Relaxed structures from a DFT study of Cu on Ga's site at the As core of the perfect 60° dislocation in GaAs (F-43m)

They can include metastable forms and reference structures, such as a clean host or a free molecule. Learned potentials proposed many of the starting structures, and made any amorphous part.

The defect in the dipole's cell (As288CuGa287), relaxed in r2SCAN:
576
Lattice="18.9511 -19.7375 -0.8986 22.6495 19.7375 0.508 0 0 16.0337" pbc="T T T"
As 24.82 -0.433 -0.239
Ga 18.339 -2.909 -0.078
As 23.01 -3.71 -0.006
Ga 25.315 -2.871 0.002
Ga 23.18 -6.173 0.129
As 20.646 -16.86 0.215
Ga 23.026 -16.026 0.21
As 23.191 -13.559 0.236
Ga 25.555 -12.766 0.249
As 25.608 -10.275 0.225
Ga 20.931 -9.453 0.218
As 20.876 -6.994 0.151
As 27.958 -6.919 0.197
Ga 16.288 -6.115 0.232
As 16.096 -3.676 0.157
As 30.335 -3.434 0.183
Ga 16.124 -16.032 0.275
As 16.277 -13.577 0.335
Ga 18.582 -12.739 0.269
As 18.627 -10.284 0.268
Ga 27.954 -9.439 0.263
Ga 30.3 -5.992 0.266
Ga 14.079 -9.442 0.408
As 14.035 -7.012 0.423
As 11.146 -0.598 0.375
As 11.799 -10.27 0.526
Ga 11.73 -2.956 0.461
Ga 32.875 -2.738 0.494
Ga 9.502 -6.358 0.642
As 7.184 -7.038 0.742
As 40.427 -0.436 0.67
As 33.501 -0.316 0.74
Ga 35.913 0.447 0.698
As 9.546 -3.976 0.803
As 36.461 2.871 0.844
Ga 5.179 -2.857 0.888
Ga 32.14 3.979 1.015
Ga 34.452 7.058 0.972
As 5.713 -0.441 1.08
Ga 8.141 0.333 1.073
Ga 1.199 0.442 1.054
As 8.823 2.747 1.138
As 29.904 3.119 1.149
As 32.138 6.369 1.068
As 11.314 6.006 1.242
Ga 27.566 7.08 1.246
Ga 29.828 10.289 1.176
Ga 11.356 3.454 1.258
Ga 13.651 6.921 1.319
As 13.658 9.444 1.269
As 27.534 9.502 1.266
Ga 16.003 10.269 1.345
Ga 25.337 13.587 1.349
As 16.226 2.789 1.447
Ga 25.443 3.743 1.412
As 18.394 6.129 1.402
As 25.317 6.189 1.355
Ga 20.703 6.966 1.402
As 20.667 9.432 1.377
Ga 22.973 10.274 1.355
As 23.031 12.733 1.386
As 16.065 12.759 1.352
Ga 18.426 13.556 1.398
As 25.511 16.038 1.429
As 14.383 -0.618 1.483
As 23.208 2.857 1.499
Ga 18.534 3.652 1.483
As 18.623 16.021 1.462
Ga 20.999 16.864 1.472
Ga 16.628 0.31 1.629
As 21.356 -0.446 1.732
Ga 23.613 0.417 1.722
As 28.274 -0.354 1.767
As 19.502 -3.725 1.979
Ga 21.78 -2.887 1.967
Ga 19.696 -6.176 2.148
As 26.6 -3.656 2.052
Cu 14.952 -2.889 2.066
Ga 28.946 -2.769 2.114
Ga 30.267 0.91 2.067
Ga 19.538 -16.022 2.227
Ga 22.042 -12.735 2.241
As 22.095 -10.27 2.225
Ga 24.424 -9.454 2.219
As 17.418 -7.012 2.227
As 24.389 -6.978 2.15
Ga 26.715 -6.137 2.177
As 17.2 -16.882 2.265
As 19.712 -13.565 2.266
As 29.119 -10.317 2.287
Ga 17.489 -9.454 2.277
As 31.477 -6.887 2.302
Ga 15.184 -12.723 2.353
As 15.203 -10.288 2.387
Ga 12.923 -6.177 2.452
Ga 33.855 -6.123 2.452
As 12.809 -3.737 2.51
As 34.015 -3.637 2.505
Ga 10.666 -9.492 2.556
As 10.656 -7.082 2.621
Ga 36.453 -2.862 2.572
As 36.97 -0.43 2.691
Ga 39.353 0.422 2.683
Ga 6.082 -6.206 2.767
Ga 8.469 -3.085 2.815
Ga 32.569 0.733 2.788
As 6.166 -3.776 2.868
Ga 35.464 3.793 2.868
As 33.172 3.089 2.985
As 35.542 6.216 2.952
As 9.044 -0.718 3.104
As 2.272 -0.416 3.052
Ga 4.652 0.435 3.082
As 5.205 2.862 3.11
Ga 7.653 3.62 3.138
Ga 31.007 7.132 3.096
Ga 28.763 3.913 3.17
As 7.761 6.112 3.159
As 28.726 6.323 3.232
Ga 10.14 6.89 3.228
As 30.986 9.538 3.157
As 12.654 2.698 3.295
As 14.875 6.111 3.344
Ga 12.488 10.318 3.252
Ga 26.397 10.305 3.285
As 26.432 12.741 3.337
Ga 13.135 0.215 3.366
As 26.599 2.918 3.421
Ga 14.976 3.619 3.408
As 21.878 6.149 3.411
Ga 17.202 6.956 3.392
Ga 24.158 7.001 3.362
As 17.179 9.437 3.357
As 24.114 9.452 3.352
Ga 19.508 10.258 3.38
As 19.574 12.726 3.399
Ga 21.903 13.562 3.399
Ga 24.437 16.889 3.447
As 19.753 2.838 3.512
Ga 22.028 3.69 3.487
As 22.101 16.021 3.465
As 17.867 -0.47 3.686
Ga 20.133 0.386 3.692
Ga 27.04 0.5 3.718
As 24.819 -0.433 3.769
Ga 18.233 -2.914 3.917
As 15.972 -3.821 4.004
As 23.006 -3.712 4
Ga 25.313 -2.87 4.009
Ga 23.179 -6.175 4.138
As 20.646 -16.861 4.223
Ga 23.026 -16.027 4.219
As 23.191 -13.56 4.245
As 25.608 -10.275 4.233
Ga 20.93 -9.455 4.228
As 20.875 -6.996 4.16
As 27.959 -6.92 4.206
As 30.336 -3.434 4.191
Ga 16.124 -16.033 4.283
As 16.277 -13.579 4.343
Ga 25.555 -12.767 4.258
Ga 18.582 -12.741 4.277
As 18.626 -10.287 4.276
Ga 27.954 -9.44 4.272
Ga 16.28 -6.215 4.253
Ga 30.3 -5.992 4.274
Ga 14.069 -9.485 4.408
As 14.015 -7.067 4.424
As 11.128 -0.597 4.407
As 11.786 -10.291 4.536
Ga 11.615 -2.977 4.489
Ga 32.877 -2.738 4.502
Ga 9.487 -6.36 4.647
As 7.171 -7.044 4.747
As 40.427 -0.436 4.678
As 33.501 -0.316 4.748
Ga 35.913 0.447 4.707
As 9.452 -3.978 4.789
Ga 5.174 -2.856 4.898
As 36.461 2.87 4.852
Ga 32.137 3.971 5.021
Ga 34.444 7.042 4.978
As 5.706 -0.44 5.091
Ga 8.13 0.334 5.087
Ga 1.2 0.441 5.062
As 8.819 2.745 5.15
As 32.131 6.36 5.077
As 29.901 3.112 5.155
Ga 29.821 10.286 5.182
Ga 11.354 3.445 5.265
As 11.314 5.999 5.252
Ga 13.65 6.916 5.326
Ga 27.563 7.077 5.253
As 13.658 9.441 5.276
As 27.528 9.498 5.272
Ga 25.44 3.74 5.419
As 18.402 6.143 5.41
As 25.314 6.186 5.362
Ga 20.708 6.976 5.409
As 20.67 9.439 5.384
Ga 16.003 10.267 5.353
Ga 22.974 10.278 5.363
As 23.031 12.736 5.394
As 16.066 12.758 5.36
Ga 18.426 13.555 5.406
Ga 25.335 13.588 5.357
As 25.507 16.04 5.437
As 14.43 -0.565 5.513
As 16.243 2.822 5.456
As 23.205 2.854 5.507
Ga 18.544 3.675 5.49
As 18.624 16.02 5.47
Ga 21 16.864 5.48
Ga 16.654 0.369 5.648
As 21.348 -0.447 5.739
Ga 23.607 0.413 5.728
As 28.272 -0.357 5.775
As 19.461 -3.728 5.968
Ga 14.918 -2.958 6.032
Ga 21.751 -2.89 5.953
As 26.599 -3.657 6.057
Ga 28.945 -2.771 6.121
Ga 30.266 0.904 6.076
Ga 19.538 -16.023 6.236
Ga 22.041 -12.737 6.25
As 22.095 -10.272 6.234
Ga 24.425 -9.455 6.227
As 24.389 -6.979 6.159
Ga 19.695 -6.175 6.154
Ga 26.715 -6.138 6.184
As 17.2 -16.882 6.274
As 19.711 -13.566 6.275
As 29.12 -10.319 6.295
Ga 17.488 -9.474 6.292
As 17.426 -7.034 6.251
As 31.478 -6.888 6.309
Ga 15.182 -12.73 6.364
As 15.2 -10.298 6.397
Ga 12.871 -6.258 6.439
Ga 33.856 -6.123 6.46
As 12.732 -3.844 6.453
As 34.017 -3.637 6.513
Ga 10.64 -9.519 6.561
As 10.615 -7.122 6.625
Ga 36.455 -2.862 6.581
As 36.97 -0.431 6.699
Ga 39.353 0.422 6.692
Ga 6.078 -6.207 6.776
Ga 8.45 -3.088 6.837
Ga 32.569 0.732 6.797
As 6.152 -3.777 6.883
Ga 35.462 3.79 6.877
As 33.17 3.087 6.994
As 35.54 6.212 6.961
As 9.046 -0.724 7.114
As 2.27 -0.415 7.062
Ga 4.648 0.435 7.094
As 5.204 2.862 7.12
Ga 7.652 3.62 7.149
Ga 30.996 7.117 7.104
Ga 28.758 3.904 7.177
As 7.761 6.112 7.168
As 28.717 6.312 7.24
Ga 10.141 6.888 7.236
As 30.966 9.518 7.165
As 12.665 2.696 7.304
Ga 12.489 10.317 7.26
Ga 26.396 10.306 7.293
As 26.429 12.741 7.345
Ga 13.145 0.219 7.405
As 26.594 2.913 7.429
Ga 14.984 3.629 7.419
As 14.877 6.117 7.354
As 21.882 6.156 7.418
Ga 17.205 6.961 7.4
Ga 24.16 7.005 7.371
As 17.181 9.441 7.366
As 24.115 9.454 7.359
Ga 19.51 10.261 7.388
As 19.575 12.728 7.408
Ga 21.904 13.564 7.408
As 19.76 2.853 7.52
Ga 22.034 3.699 7.496
As 22.102 16.022 7.476
Ga 24.437 16.889 7.459
As 17.887 -0.452 7.7
Ga 20.147 0.405 7.705
Ga 27.037 0.495 7.726
As 24.815 -0.434 7.776
As 22.992 -3.711 7.994
Ga 18.32 -2.888 7.972
Ga 25.303 -2.872 8.008
Ga 23.178 -6.173 8.144
As 16.086 -3.763 8.077
As 20.644 -16.861 8.233
Ga 23.025 -16.028 8.228
As 25.609 -10.276 8.241
Ga 20.929 -9.456 8.234
As 20.873 -6.995 8.167
As 27.959 -6.92 8.213
Ga 16.268 -6.199 8.244
As 30.336 -3.435 8.198
Ga 16.123 -16.035 8.293
As 23.191 -13.561 8.253
Ga 25.555 -12.767 8.266
Ga 18.582 -12.746 8.289
As 18.627 -10.292 8.291
Ga 27.955 -9.44 8.28
Ga 30.301 -5.992 8.282
As 16.276 -13.581 8.354
Ga 14.071 -9.477 8.416
As 14.01 -7.056 8.425
As 11.139 -0.629 8.406
As 11.787 -10.287 8.541
Ga 11.637 -3.007 8.474
Ga 32.877 -2.738 8.51
Ga 9.477 -6.367 8.656
As 40.426 -0.435 8.688
Ga 35.913 0.446 8.716
As 7.165 -7.049 8.756
As 9.467 -3.985 8.791
As 33.501 -0.316 8.757
Ga 5.172 -2.855 8.915
As 36.46 2.869 8.862
Ga 32.137 3.972 9.03
Ga 34.445 7.045 8.987
As 5.709 -0.44 9.1
Ga 8.135 0.333 9.095
Ga 1.198 0.441 9.073
As 32.132 6.36 9.085
As 8.822 2.744 9.158
As 29.9 3.113 9.164
Ga 29.816 10.281 9.191
Ga 11.361 3.444 9.273
As 11.316 5.999 9.259
Ga 13.651 6.921 9.335
Ga 27.562 7.075 9.262
As 13.659 9.444 9.285
As 27.524 9.495 9.282
Ga 25.442 3.742 9.428
As 18.405 6.15 9.419
As 25.313 6.187 9.371
Ga 20.711 6.98 9.418
As 20.672 9.442 9.393
Ga 16.004 10.27 9.362
Ga 22.976 10.28 9.372
As 23.032 12.737 9.403
As 16.067 12.76 9.369
Ga 18.428 13.557 9.416
Ga 25.336 13.588 9.367
As 14.44 -0.546 9.541
As 16.249 2.831 9.466
As 23.208 2.859 9.516
Ga 18.551 3.683 9.5
As 18.626 16.021 9.48
As 25.506 16.04 9.451
Ga 21.003 16.864 9.492
As 21.358 -0.442 9.749
Ga 16.671 0.381 9.662
Ga 23.614 0.419 9.738
As 28.271 -0.357 9.783
As 19.514 -3.721 10
Ga 21.788 -2.884 9.975
As 26.598 -3.657 10.059
Ga 14.933 -2.928 10.073
Ga 28.943 -2.771 10.125
Ga 30.266 0.904 10.083
Ga 19.537 -16.023 10.247
As 22.095 -10.271 10.241
Ga 24.425 -9.454 10.234
As 17.421 -7.014 10.249
As 24.389 -6.978 10.164
Ga 19.699 -6.174 10.162
Ga 26.715 -6.137 10.191
As 17.199 -16.881 10.285
As 19.711 -13.565 10.287
Ga 22.041 -12.736 10.258
As 29.12 -10.318 10.303
Ga 17.486 -9.459 10.298
As 31.478 -6.887 10.318
Ga 15.182 -12.725 10.372
As 15.2 -10.29 10.406
As 12.754 -3.845 10.446
Ga 12.876 -6.258 10.451
Ga 33.856 -6.123 10.469
As 34.016 -3.637 10.522
Ga 10.643 -9.518 10.569
As 10.619 -7.12 10.63
Ga 36.453 -2.862 10.59
As 36.969 -0.431 10.709
Ga 39.352 0.423 10.702
Ga 6.079 -6.208 10.785
Ga 8.467 -3.092 10.839
Ga 32.568 0.732 10.806
As 6.166 -3.778 10.893
Ga 35.462 3.792 10.886
As 33.17 3.088 11.003
As 35.54 6.214 10.97
As 9.054 -0.725 11.12
As 2.272 -0.415 11.071
Ga 4.65 0.435 11.102
As 5.205 2.862 11.128
Ga 30.997 7.118 11.113
Ga 7.653 3.62 11.156
Ga 28.759 3.907 11.187
As 7.761 6.112 11.176
As 28.719 6.314 11.249
Ga 10.141 6.89 11.242
As 30.968 9.519 11.172
As 12.668 2.703 11.315
Ga 12.489 10.318 11.268
Ga 26.397 10.306 11.303
Ga 13.154 0.23 11.436
As 26.596 2.915 11.438
Ga 14.987 3.635 11.428
As 14.879 6.122 11.362
As 21.883 6.159 11.427
Ga 17.207 6.965 11.409
Ga 24.161 7.007 11.38
As 17.182 9.443 11.375
As 24.116 9.456 11.369
Ga 19.512 10.263 11.398
As 19.577 12.729 11.418
As 26.431 12.741 11.355
Ga 21.907 13.564 11.418
As 19.764 2.857 11.529
Ga 22.037 3.703 11.505
As 22.106 16.022 11.488
Ga 24.444 16.889 11.474
As 17.896 -0.447 11.712
Ga 20.155 0.409 11.714
Ga 27.04 0.498 11.735
As 24.82 -0.433 11.786
As 23.02 -3.71 12.008
Ga 18.338 -2.883 11.984
Ga 25.322 -2.871 12.02
As 16.103 -3.747 12.099
As 20.646 -16.861 12.242
Ga 23.026 -16.026 12.236
As 25.608 -10.274 12.249
Ga 20.931 -9.455 12.242
As 20.879 -6.997 12.173
As 27.958 -6.919 12.221
Ga 23.183 -6.173 12.152
As 30.333 -3.434 12.206
Ga 16.122 -16.03 12.302
As 23.191 -13.56 12.261
Ga 25.555 -12.766 12.274
Ga 18.58 -12.736 12.297
As 18.624 -10.28 12.299
Ga 27.954 -9.439 12.287
Ga 16.275 -6.185 12.255
Ga 30.3 -5.991 12.29
As 16.275 -13.574 12.364
Ga 14.074 -9.467 12.427
As 14.017 -7.045 12.439
As 11.143 -0.628 12.417
As 11.791 -10.282 12.55
Ga 11.665 -2.999 12.476
Ga 32.875 -2.737 12.518
Ga 9.486 -6.365 12.664
As 40.427 -0.436 12.696
Ga 35.912 0.448 12.725
As 7.172 -7.047 12.763
As 9.493 -3.983 12.798
As 33.5 -0.315 12.767
Ga 5.195 -2.859 12.929
As 36.46 2.872 12.871
Ga 32.138 3.974 13.039
Ga 34.447 7.05 12.996
As 5.712 -0.44 13.108
Ga 8.137 0.33 13.1
Ga 1.199 0.441 13.081
As 32.134 6.363 13.093
As 8.822 2.743 13.165
As 29.902 3.115 13.174
Ga 29.82 10.284 13.2
Ga 11.356 3.452 13.279
As 11.315 6.004 13.267
Ga 13.652 6.921 13.343
Ga 27.564 7.078 13.271
As 13.659 9.444 13.294
As 27.528 9.498 13.29
Ga 25.444 3.744 13.437
As 18.406 6.152 13.427
As 25.315 6.189 13.38
Ga 20.712 6.981 13.427
As 20.673 9.443 13.402
Ga 16.004 10.269 13.371
Ga 22.978 10.281 13.381
As 23.035 12.738 13.413
As 16.066 12.759 13.378
Ga 18.427 13.555 13.425
Ga 25.341 13.589 13.377
As 16.25 2.835 13.473
As 23.209 2.861 13.525
Ga 18.551 3.685 13.507
As 18.624 16.02 13.488
As 25.522 16.04 13.464
Ga 20.999 16.863 13.499
As 14.44 -0.544 13.557
Ga 16.67 0.383 13.67
Ga 23.616 0.421 13.747
As 21.361 -0.442 13.759
As 28.273 -0.356 13.792
As 19.543 -3.726 13.995
Ga 21.806 -2.882 13.982
As 26.6 -3.656 14.075
Ga 14.986 -2.919 14.123
Ga 28.945 -2.77 14.138
Ga 30.267 0.907 14.093
As 22.095 -10.27 14.25
Ga 24.425 -9.453 14.243
As 24.39 -6.977 14.175
Ga 19.704 -6.176 14.166
Ga 26.716 -6.136 14.201
As 17.2 -16.881 14.291
Ga 19.538 -16.022 14.253
As 19.712 -13.564 14.292
Ga 22.042 -12.735 14.266
As 29.119 -10.316 14.311
Ga 17.486 -9.444 14.309
As 17.422 -6.996 14.264
As 31.477 -6.886 14.327
Ga 15.183 -12.714 14.384
As 15.201 -10.277 14.419
Ga 12.886 -6.242 14.469
Ga 33.855 -6.123 14.477
As 12.783 -3.827 14.46
As 34.014 -3.637 14.53
Ga 10.649 -9.511 14.578
As 10.63 -7.112 14.64
Ga 36.452 -2.862 14.598
As 36.969 -0.431 14.717
Ga 39.352 0.423 14.709
Ga 6.089 -6.207 14.794
Ga 32.569 0.735 14.815
As 6.199 -3.779 14.909
Ga 8.512 -3.098 14.858
Ga 35.463 3.796 14.895
As 33.171 3.091 15.012
As 35.542 6.22 14.979
As 9.057 -0.723 15.125
As 2.272 -0.416 15.079
Ga 4.651 0.436 15.109
As 5.205 2.863 15.136
Ga 31 7.122 15.121
Ga 7.653 3.621 15.163
Ga 28.76 3.909 15.195
As 7.761 6.113 15.184
As 30.973 9.524 15.181
As 12.662 2.719 15.319
As 28.721 6.316 15.258
Ga 10.14 6.891 15.251
Ga 12.488 10.319 15.277
Ga 26.401 10.307 15.312
As 26.597 2.916 15.447
Ga 14.984 3.632 15.436
As 14.879 6.12 15.372
As 21.882 6.157 15.436
Ga 17.205 6.961 15.418
Ga 24.162 7.006 15.389
As 17.181 9.44 15.385
As 24.118 9.456 15.378
Ga 19.51 10.26 15.407
As 19.575 12.727 15.426
As 26.438 12.743 15.365
Ga 21.905 13.563 15.426
Ga 13.174 0.264 15.457
As 19.761 2.853 15.536
Ga 22.035 3.7 15.514
As 22.102 16.021 15.492
Ga 24.438 16.889 15.475
As 17.895 -0.461 15.71
Ga 20.15 0.405 15.722
Ga 27.04 0.498 15.744
